Compound & Symmetry & System & Theory & Energy above rivals once emptied of Li [meV per atom] \\
\hline
LiCrSi2O6 & C2/c & element: Li & r2SCAN+U & 115 \\
monoclinic Li$_2$V(PO$_4$)F$_2$ & No. 5 & element: Li & r2SCAN+U & 80 \\
Li3Co2(PO4)(P2O7) & C2 & element: Li & r2SCAN+U & 89 \\